Simulation summary

## barium cadmium sulfide (Ba2CdS3) [Immm, no. 71]
HSE06 results
computed band gap: 2.62 eV

## beryllium zinc cadmium sulfide (BeZnCd2S4) [P-42m, no. 111]
r2SCAN results
density: 4.274 g/cm³
mean distance to the nearest neighbour: 2.273 Å
lattice constant a: 5.430 Å
lattice constant c: 5.633 Å
mean distance from Cd to its 4 nearest neighbours: 2.521 Å
mean distance from Zn to its 4 nearest neighbours: 2.358 Å

## Cu2CdTiS2Te2 [Fmm2, no. 42], at 2 GPa
evGW0@r²SCAN results
computed band gap: 0.94 eV

## HfCu5Al4 intermetallic [P4/mmm, no. 123]
LDA (VWN) results
computed band gap: 0.00 eV

## magnesium indium selenide (MgIn2Se4) [I-42m, no. 121]
DSH results
computed smallest direct gap: 2.510 eV

## MnFe2Co [R-3m]
optB88-vdW results
density of states within about 0.2 eV of the Fermi level: 1.344 states/eV per atom
mean Fermi velocity: 2.244 10⁵ m/s
spin polarisation near the Fermi level: -3.02 %
largest spin moment on one atom: 2.631 μB

## Mg5S2Te3 [I-4m2, no. 119]
MACE-MPA-0 (machine-learned potential) results
volume: 29.7 Å³/atom

## TiTaCu intermetallic [P4/nmm, no. 129], at 9 GPa
rVV10 results
density of states within about 0.2 eV of the Fermi level: 0.925 states/eV per atom